First-principles data

crystal; space group; case; method; electron effective mass m* [m0]
Cs₄Au₆S₅ (cesium gold sulfide); No. 157; ε_biax = +4.5% in the (0001) plane, all other strains zero; DFT (PBEsol); 0.90